First-principles data

Crystal; Theory; Remark; ΔE_el for the reaction [eV]; Reaction free energy at 200 °C with each gas at 1 bar [eV]; Reaction free energy at 300 °C with each gas at 1 bar [eV]; Reaction free energy at 400 °C with each gas at 1 bar [eV]
reaction MoO2Br2(g) + H2O(g) → Mo(s) + 3/2 O2(g) + 2 HBr(g); r2SCAN+rVV10//rev-vdW-DF2; this method missed its lab check, putting depositions too far uphill; 7.92; 6.79; 6.60; 6.42